Computed values

| formula | symmetry | functional | NN Se–Se separation [Å] | NN Sc–Se separation [Å] |
|---|---|---|---|---|
| ScSe2 | #2 | r²SCAN+rVV10 | 2.49 | 2.60 |